Computed values

Ga5Al3N7As (P3m1); HSE06 hybrid DFT; density of electronic states g(E) within roughly 0.4 eV on either side of the Fermi level: 0.066 states/eV per atom
V2MoWS8 (Pmm2); rVV10; density of electronic states g(E) within roughly 0.4 eV on either side of the Fermi level: 0.548 states/eV per atom; modulus of rigidity (Hill average): 30.64 GPa; E_VRH: 77.61 GPa; VRH Poisson's ratio: 0.267
Sr8AuN4 (R-3m); optPBE-vdW; density of electronic states g(E) within roughly 0.4 eV on either side of the Fermi level: 0.271 states/eV per atom
CrMoP2 (P-6m2), P-6m2 ordering, 6% unlike pairs; r²SCAN+rVV10; density of electronic states g(E) within roughly 0.4 eV on either side of the Fermi level: 0.491 states/eV per atom
Fe3Si4 (C2/m), spins alternating (010) planes; r2SCAN meta-GGA; density of electronic states g(E) within roughly 0.4 eV on either side of the Fermi level: 0.611 states/eV per atom; largest atomic spin magnetic moment: 1.823 Bohr magnetons; ΔE relative to the FM-initialized calculation: 108.9 meV per Fe atom
GaSb (Pa-3), +0.8% biaxial strain in the (111) plane; r2SCAN meta-GGA; density of electronic states g(E) within roughly 0.4 eV on either side of the Fermi level: 0.135 states/eV per atom; strain energy E_s: 1.098 meV per atom; average of the two in-plane principal stresses (tension taken as positive): 0.878 GPa
Ta5In11 (P4mm); r2SCAN meta-GGA; density of electronic states g(E) within roughly 0.4 eV on either side of the Fermi level: 0.480 states/eV per atom
SnPt4S7Se3 (P3m1), at 1.5 GPa; OFR2; density of electronic states g(E) within roughly 0.4 eV on either side of the Fermi level: 0.112 states/eV per atom
Pt5SSe4Te5 (P3m1), +0.5% isotropic strain within the (0001) plane; TM; density of electronic states g(E) within roughly 0.4 eV on either side of the Fermi level: 0.366 states/eV per atom
InB7P6As2 (P3m1), +0.8% isotropic strain within the (0001) plane; rev-vdW-DF2; density of electronic states g(E) within roughly 0.4 eV on either side of the Fermi level: 0.121 states/eV per atom; strain energy E_s: 1.788 meV per atom; average of the two in-plane principal stresses (tension taken as positive): 2.690 GPa
PdPt3Si4 (P-1), under uniaxial strain of -4.5% in the [100] direction, other dimensions fixed; AM05; density of electronic states g(E) within roughly 0.4 eV on either side of the Fermi level: 0.245 states/eV per atom
Nb5TiC3N3 (P3m1); DFT (PBEsol); density of electronic states g(E) within roughly 0.4 eV on either side of the Fermi level: 0.557 states/eV per atom; spin polarization around the Fermi energy: 4.02 %; largest atomic spin magnetic moment: 0.334 Bohr magnetons